PET-OMAD-S (machine-learned potential) predicts that pyrite-type NiAs2 (Pa-3, no. 205) has a bulk modulus B0 of 122 GPa.

PBEsol+D3 gives LaOCl (P4/nmm, no. 129) (at 3 GPa) an average electron effective mass of 0.63 m₀.